Calculated properties

| Compound | Symmetry | Case | Theory | Computed smallest direct gap [eV] |
|---|---|---|---|---|
| SrPb5Te6 | C2/m | at 1.5 GPa | HSE06 | 1.516 |